Calculated properties

formula, case, method, remark, charge state of lowest formation energy for E_F from E_v to E_c of 4H-SiC [e]
O vacancy with added S near the interface of nitrided SiO2 on the polar faces of 4H-SiC, "0.9 Å inside the nitrided a-SiO2 layer from interface 1, the (0001) Si face of 4H-SiC", DFT-r2SCAN, one site in one model; shallow levels aren't counted, 0.00